DFT results

According to optB88-vdW//rev-vdW-DF2, atomic Ni adsorbed on Al/Ni-terminated NiAl(110) precovered with 6.4 O per nm² (periodic surface cell of 0.94 square nanometres) (remark: the same calculation in rev-vdW-DF2 missed its lab check on clean surfaces; the search may have missed a lower arrangement of the layer) has a formation energy, Ni(s) reference of 0.98 eV and a change in adsorption energy relative to the clean surface (positive = weaker binding) of 0.07 eV. At the B2GP-PLYP-D3(BJ)//ωB97X-D3(BJ) level, the gas-phase dissociative electron attachment e⁻ + dmamp → CH2NMe2⁻ + Me2CO (parent molecule: 1-dimethylamino-2-methyl-2-propoxyl radical) (remark: not checked against measurements) shows a thermochemical threshold at 0 K of -0.08 eV. At the CCSD(T)//ωB97X-D3(BJ) level, the gas-phase electron-impact dissociative ionization HfF + e⁻ → Hf⁺ + F + 2e⁻ (remark: not checked against measurements; includes a large, rough spin-orbit shift; an atom's spin-orbit lowering may be too small) shows a thermochemical threshold at 0 K of 13.37 eV. At the HSE06 on r2SCAN+rVV10 geometries level, ZrO$_2$ in the polar orthorhombic Pca2_1 structure with La replacing 6.25% and Ti replacing 3.12% of the cations, charge-balanced by vacancies on 1.56% of the O sites (stress-free, single Zr$_{29}$La$_2$TiO$_{63}$ special quasirandom structure, lowest-barrier path found without constraints for polarization reversal in 32 formula units) (remark: not checked against measurements) shows an energy barrier to polarisation reversal, ΔE$_b$ of 10.2 meV per formula unit. According to PBEsol on HSE06 geometries, the B interstitial in quartz (silica) [No. 154] (charge +2, spin 1/2, about C1 symmetry, nucleus: Si with 4 O at 1.56 to 1.71 Å and 1 B at 2.33 Å, 2.33 Å from the atom with the most spin) (remark: this charge is never the stable one; the isotropic part lacks core polarization) has an A$_{iso}$(²⁹Si) of -16.6 MHz and an axial component b of the ²⁹Si hyperfine tensor (A∥ = a + 2b) of -0.48 MHz. According to rev-vdW-DF2, the decomposition CHNH$_2$* → CNH$_2$* + H* over Al-terminated γ-TiAl(110) has a C-H bond length in the transition state (breaking bond) of 1.62 Å, a transition-state imaginary-mode wavenumber with immobile slab atoms, sign dropped of 985 cm^-1, a q$_{Bader}$(ads) at the TS of -2.02 e and a ZPE correction to the forward barrier of -0.15 eV. According to HSE06 ΔSCF on r2SCAN geometries, a pair made of a Sn substitutional on Hf and an Al substitutional on Hf in baddeleyite-type hafnia (charge -3, atom: Al with 6 O at 1.84 to 2.17 Å, part of the defect) (remark: such values missed their lab check, which had only other elements) has an Al 2p core-level binding energy shift relative to substitutional Al on the Hf site in charge state -1 of -0.66 eV. According to r2SCAN on r2SCAN+rVV10 geometries, a surface Si atom (bonded to 3 Co and Si, and to O of the adsorbate; level with the adsorbate-free surface's top heavy atom) beside reacted H2O2 (split into OH (on Si) and OH (on Co and Si)) on bare CoSi$_2$(111) slab whose topmost trilayer is Si–Co–Si (surface coverage 0.91 nm⁻²) (remark: other products may be lower) has a ground-state q$_{Bader}$(Si) of 1.18 e and an atoms-in-molecules (AIM) charge on Si with the core vacancy present and its charge counted of 0.38 e. At the r2SCAN with semicore states level, an O atom (bonded to 1 In, 1 Ga and 1 Zn at 1.82 to 2.13 Å) in amorphous In-Ga-Zn oxide (In:Ga:Zn = 2:1:2) (defect-free, quenched sample 2) (remark: such values missed their lab check; a learned potential made the glass) shows a nuclear quadrupole coupling constant C_Q of ¹⁷O of 5.17 MHz. At the ωB97X-D3(BJ) level, gaseous HfCp(OH)3⁺ (doublet, cation of: (cyclopentadienyl)trihydroxohafnium) shows a ZPE correction of 3.271 eV. According to optB88-vdW//rev-vdW-DF2, CH$_3$C(CH$_2$)CH$_2$/Mo(111) (remark: the same calculation in rev-vdW-DF2 missed its lab check) has an energy of formation from CH$_4$(g) and H$_2$(g) of 2.09 eV. At the r2SCAN+rVV10 on r2SCAN geometries level, one impact of a neutral 4 eV Xe atom on clean (111)-oriented platinum surface (target at 0 K, bombarded at 45° to the normal, line of incidence 1.30 and 0.93 Å from two Pt atoms in the top surface plane, when the incident particle experiences the largest force) (remark: not checked against measurements; one trajectory, not a mean) shows a potential energy relative to the slab at rest and the projectile at infinity of 1.40 eV. At the harmonic transition-state theory on r2SCAN+rVV10//rev-vdW-DF2 level, the reaction Ti(CH3CH(CH3)O)2(NH)* → Ti(CH3CH(CH3)O)(NH)* + CH3CH(CH3)O* on N/Ti-terminated TiN(100) (remark: the same calculation in rev-vdW-DF2 missed its lab check on barriers) shows a log10(k$_f$/s⁻¹) at 200 °C of -4.9, a log10(k$_f$/s⁻¹) at 300 °C of -1.8, a log10(k$_f$/s⁻¹) at 400 °C of 0.3 and a log₁₀(k_−1/s⁻¹), reverse step, per site with θ = 1 for each reacting adsorbate, T = 300 °C of 7.6. At the r2SCAN+rVV10 level, an F atom (bonded to C; one of 2 alike) of intact adsorbed CF3 on clean RuAl(110) (surface coverage 1.00 nm⁻²) (remark: at best metastable, as a reacted form is lower) shows a bond distance R(F–C) of 1.35 Å and a height above the topmost non-hydrogen atom of the adsorbate-free surface of 2.8 Å. According to HSE06-D3(BJ)//r2SCAN+rVV10, the reaction Zr* + NH3(g) → Zr(NH3)* at a top Zr atom (originally bonded to already come out onto the surface, 6.4 Å from its site, and has 6 F) on fluorinated (-111) surface of monoclinic ZrO$_2$ with 18.0 F atoms per nm² (with surface reconstruction, 1.33 nm² surface cell) (remark: not checked against measurements; includes a rearrangement of the surface; the surface has many rebuilt forms, and lower ones may exist; the surface is metastable, as it has a lower form) has a ligand-uptake reaction energy of -1.28 eV. According to r2SCAN+rVV10, a 4-atom In cluster on bare ZrN(100) (lowest form found, unreacted with the surface) (remark: this method missed its lab check) has a cluster binding energy per atom vs. separated adatoms on the surface (positive = bound) of 0.33 eV, an E_(N−1) + E$_1$ − E$_N$ (adsorbed clusters and isolated adatom) of 0.58 eV, a per-atom atomization energy of the supported cluster, to free atoms and the bare surface of 2.93 eV and a dissociation energy into adsorbed 2-atom and 2-atom clusters of 0.29 eV. According to ωB97M-V/C-PCM//B3LYP-D4, the aqueous oxidation of the Ge-H bond of GeH(GeH3)2-H (a cluster model of germanium) by H2SO5 (3 further explicit waters, etchant at 1 mol/L, its parts already together, one-step oxidation) (remark: this method missed its lab check; the change with temperature is unreliable; B3LYP-D4 and ωB97M-V disagree, so the saddle may be misplaced; probably too high, as this functional overestimates saddles with a long O-O bond; ωB97M-V's barriers for Ge and SiGe are far above those from measured etch rates) has a common logarithm of the transition-state theory (TST) rate per bond per second with 1 molar pre-associated etchant at 80 °C of -10.8 and a common logarithm of the transition-state theory (TST) rate per bond per second with 1 molar pre-associated etchant at 130 °C of -8.9. At the ωB97M-V//PBE0-D3(BJ) level, the gas-phase reaction InMe(NMe2)2 → InMe(NMe2) + NMe2 (remark: not checked against measurements) shows a BDE at 298 K of 243.9 kJ mol⁻¹, a ΔG$_r$ at 298 K and 1 bar of 191 kJ mol⁻¹, a ΔG$_r$ at 500 K and 1 bar of 153 kJ mol⁻¹ and a ΔG$_r$ at 700 K and 1 bar of 115 kJ mol⁻¹. According to scalar-relativistic r2SCAN, the S + Tl system (two neutral atoms in free space) (lowest unrestricted SCF solution located) has an expectation value of the S² operator with the atoms 0.3 Å apart of 3.75, an expectation value of the S² operator with the atoms 0.35 Å apart of 3.75, an expectation value of the S² operator with the atoms 0.4 Å apart of 3.76, an expectation value of the S² operator with the atoms 0.45 Å apart of 0.76, an expectation value of the S² operator with the atoms 0.5 Å apart of 0.82 and an expectation value of the S² operator with the atoms 0.6 Å apart of 0.75. According to ωB97M-V//ωB97X-D3(BJ), gaseous InBr3(OMe2) (name: tribromo(dimethyl ether)indium) has a bromine 4p content of the orbital vacated by vertical electron removal of 99 % and a √⟨r²⟩ of the orbital emptied upon vertical ionization of 1.9 Å. At the r2SCAN with semicore states level, an In atom (bonded to 5 O at 2.06 to 2.36 Å) in low-density amorphous structure of InGaZnO$_4$ at 5.24 grams per cubic centimetre (defect-free quenched configuration #3) (remark: such values missed their lab check, which had only other elements; a learned potential made the glass) shows a quadrupole coupling constant C_Q of ¹¹⁵In of 230 MHz. According to LAK on r2SCAN geometries, an O atom (bonded to 3 Ga; to 1 In and 3 Ga without the defect; 3.71 Å from the defect) at an O vacancy (charge +2; the missing O was bonded to 1 In and 2 Ga; nearest metals In at 1.9 Å, Ga at 2.0 Å, Ga at 2.1 Å, In at 3.3 Å and In at 3.4 Å) in amorphous In-Ga oxide (In:Ga = 1:2) (remark: such values missed their lab check; a learned potential made the glass; includes a lasting rearrangement of the glass) has a nuclear quadrupole coupling constant C_Q of ¹⁷O of 6.17 MHz. At the LDA level, polar orthorhombic (Pca21) ZrO$_2$ with Gd on 6.25% of the cation sites and compensating vacancies on 1.56% of the O sites (uniform switching with polar-spacer interchange, (111) film, ε$_{biax}$ = +1%, one quasirandom Zr$_{30}$Gd$_2$O$_{63}$ cell) (remark: the same calculation in r2SCAN+rVV10 missed its lab check; real films switch at far lower fields) shows an ideal coercive field from the steepest point of the switching energy profile, forward of 6.1 MV/cm and a backward-switching intrinsic E$_c$, from the steepest gradient of the energy–polarization path of 5.0 MV/cm. According to r2SCAN, a Zn atom (bonded to 4 O at 1.94 to 2.12 Å) in a-InZnO (In:Zn = 1:5) (defect-free quenched configuration #1) (remark: such values missed their lab check; a learned potential made the glass) has a C_Q(⁶⁷Zn) of 37.8 MHz and a quadrupolar asymmetry of 0.47. According to optB88-vdW//rev-vdW-DF2, CH$_3$CHNHCH$_3$ adsorbed on Ni-terminated δ-Ni$_2$Si(100) (axes b < a < c) (remark: the same calculation in rev-vdW-DF2 missed its lab check) has a formation energy w.r.t. CH$_4$(g) + NH$_3$(g) + H$_2$(g) of 1.57 eV. According to LC-ωPBE-D3(BJ)/SMD//B3LYP-D4, the aqueous cleavage of the Ge-Si bond of Ge(SiH3)3-SiH3 (a cluster model of SiGe) by OH⁻ (3 further explicit waters, etchant at 1 mol/L, direct path with no adduct) (remark: this method missed its lab check; in ωB97M-V/SMD it lies below a neighboring minimum, so is no barrier from that side) has a Gibbs free energy change from the isolated reactants to the first transition state, where the germanium–oxygen bond forms and the germanium–silicon bond breaks, at 25 °C of 131.2 kJ mol⁻¹. According to optB88-vdW//rev-vdW-DF2, sigma-phase AlNb$_2$ has a formation enthalpy at 298 K including harmonic vibrational contributions of -0.278 eV per atom. At the harmonic transition-state theory on r2SCAN+rVV10//rev-vdW-DF2 level, scission of SiF$_4$* into SiF$_3$* and F* on the (011) face of PtSi terminated by Si (axes b < a < c) (remark: the same calculation in rev-vdW-DF2 missed its lab check on barriers) shows a log10(k$_f$/s⁻¹) at 200 °C of 2.8, a log10(k$_f$/s⁻¹) at 300 °C of 4.4, a log10(k$_f$/s⁻¹) at 400 °C of 5.4, a log₁₀(k_−1/s⁻¹), reverse step, per site with θ = 1 for each reacting adsorbate, T = 300 °C of -6.5 and a log₁₀ of the surface reaction probability per collision from the gas phase at 300 °C of -8.3. According to LAK on r2SCAN geometries, Hf-doped β-Ga$_2$O$_3$ (C2/m, 2.5% of Ga sites substituted, 9.5×10²⁰ cm⁻³) (periodic supercell, dopant charge state q = 0, site next to 6 O, undoped r2SCAN cell parameters, SOC not included) (remark: the same calculation in HSE06 missed its lab check) has a calculated doping-induced band gap change between the host-like band edges of 0.071 eV. According to r2SCAN on r2SCAN+rVV10 geometries, a surface Ru atom (bonded to H and 9 Ru; 1.2 Å below the adsorbate-free surface's top heavy atom; one of 2 alike) beside intact adsorbed SiMe2(NMe2)2 on Ru(0001) slab with an ordered (2×2) overlayer of O adatoms in threefold hcp positions (¼ monolayer) (surface coverage 0.99 nm⁻²) has a ground-state q$_{Bader}$(Ru) of 0.00 e and an atoms-in-molecules (AIM) charge on Ru with the core vacancy present and its charge counted of -0.28 e. At the RPBE level, B substituting for Si at the coincidence interface of B20 CoSi(001) with Ti-terminated TiN(111) (one solute atom per 1.15 nm², with TiN strained 1.5% and -2.4% to fit a 6:15 surface-cell match at 0° rotation) (remark: not checked against measurements; an idealized interface, with no sites tried inside the TiN; the interface was relaxed in a higher electronic state) shows a solute binding energy at the most stable site relative to a substitutional site in bulk CoSi, negative if bound of -1.06 eV. At the r2SCAN level, a Ga atom (bonded to 5 O; 3.96 Å from the defect) at interstitial H (charge +1; as a hydroxyl; nearest metals Ga at 2.3 Å, Ga at 2.4 Å, Ga at 2.4 Å, Ga at 2.8 Å and Ga at 3.0 Å) in Ga$_2$O$_3$ in the amorphous state (remark: such values missed their lab check; a learned potential made the glass; the sign means little, as η is near 1) shows a ⁷¹Ga quadrupole coupling C_Q (eQV_zz/h) of 9.6 MHz and a quadrupolar asymmetry of 0.93.